First-principles data

free monolayer of h-BN, one impact of a neutral 25 eV Ar atom, incident along the normal, on a line that passes 0.71 Å from B at the top and 0.73 Å from N at the top, slab at 0 K by r2SCAN molecular dynamics (remark: one trajectory, not a mean) => Ar projectile depth at deepest penetration (from the topmost host atom, positive downward) -0.79 Å, distance of closest approach between the projectile and any B atom 1.49 Å, distance of closest approach between the projectile and any N atom 1.79 Å, maximum B recoil energy in the slab 3.26 eV, maximum N recoil energy in the slab 7.19 eV
bare MgO(100) surface, one impact of a neutral 50 eV Ar atom, 0° incidence, targeted 0.1 Å from the highest atom, which is O, passing 0.09 Å from O level with the top and 0.10 Å from Mg 2.1 Å under the top, 0 K slab by r2SCAN molecular dynamics (remark: one trajectory, not a mean) => Ar projectile depth at deepest penetration (from the topmost host atom, positive downward) 0.25 Å, distance of closest approach between the projectile and any Mg atom 1.96 Å, distance of closest approach between the projectile and any O atom 1.36 Å, maximum Mg recoil energy in the slab 19.32 eV, maximum O recoil energy in the slab 14.24 eV